InBN₂ (P4̄m2, tetragonal), under biaxial strain of -0.5% in the (110) plane
functional: GGA-PBEsol
calculated minimum vertical band gap: 0.790 eV